Task: estimate the r2SCAN result for ZnNiB2O6 [#148].
Answer: formation energy from the elements -1.84 eV atom⁻¹

Task: estimate the r2SCAN result for tricalcium dinitride (Ca3N2) [#206].
Answer: formation energy from the elements -0.95 eV atom⁻¹
In the lab, Ca3N2 (Ia-3) shows a formation enthalpy of -435 kJ/mol (298 K).

Task: estimate the r2SCAN result for Ga2Ba3N4 [#52].
Answer: formation energy from the elements -0.71 eV atom⁻¹

Q: What does r2SCAN give for TaTh2AlSrO9 [#4]?
A: The formation energy from the elements is -3.58 eV atom⁻¹.

Task: estimate the r2SCAN result for Be2MgO3 [#44].
Answer: formation energy from the elements -2.84 eV atom⁻¹

Q: What does r2SCAN+rVV10 give for SnCa3Se2S2 [#123]?
A: The formation energy from the elements is -1.90 eV atom⁻¹.

Task: estimate the r2SCANh result for AcN [Fm-3m].
Answer: formation energy from the elements -1.30 eV atom⁻¹

Q: What does r2SCAN+U give for NiRhO3 [R-3]?
A: The formation energy from the elements is -1.05 eV atom⁻¹.

Q: What does r2SCAN give for YOsBeB [Pna21]?
A: The formation energy from the elements is -0.49 eV atom⁻¹.

Task: estimate the r2SCAN+rVV10 result for SnHf4Pt5S20 [#12].
Answer: formation energy from the elements -0.97 eV atom⁻¹

Task: estimate the r2SCAN result for AlFe4Ge [#12].
Answer: formation energy from the elements -0.11 eV atom⁻¹

Task: estimate the r2SCAN result for CoBe8Ga [R-3m].
Answer: formation energy from the elements 0.01 eV atom⁻¹

Task: estimate the r2SCAN result for Mn2GeAs3 [#44].
Answer: formation energy from the elements -0.17 eV atom⁻¹

Task: estimate the rev-vdW-DF2 result for TiMg2S4 [#74].
Answer: formation energy from the elements -1.41 eV atom⁻¹

Task: estimate the r2SCAN result for ScAlTeO6 [P-31c].
Answer: formation energy from the elements -2.51 eV atom⁻¹

Task: estimate the vdW-DF-cx result for TiZrTe [#62].
Answer: formation energy from the elements -0.67 eV atom⁻¹

Q: What does r2SCAN+rVV10 give for SbTe2 [#14]?
A: The formation energy from the elements is -0.08 eV atom⁻¹.

Q: What does r2SCAN give for Zn11Tl [I41/amd]?
A: The formation energy from the elements is 0.03 eV atom⁻¹.

Task: estimate the r2SCAN result for Co2Fe [#164].
Answer: formation energy from the elements 0.02 eV atom⁻¹

Q: What does r2SCAN give for BaCuOSe [P4/nmm] (no spin)?
A: The formation energy from the elements is -1.38 eV atom⁻¹.

Task: estimate the r2SCAN result for cubic SrMoO3 [Pm-3m].
Answer: formation energy from the elements -2.64 eV atom⁻¹
As measured, it has a formation enthalpy of -295.6 kcal/mol, or -2.564 eV/atom (298 K).

Q: What does r2SCAN give for CuLiSb [#187]?
A: The formation energy from the elements is -0.34 eV atom⁻¹.

Task: estimate the r2SCAN result for AgCs4Br2Cl [#123].
Answer: formation energy from the elements -1.51 eV atom⁻¹

Task: estimate the r2SCAN+U result for NiNa4O3 [#12].
Answer: formation energy from the elements -1.27 eV atom⁻¹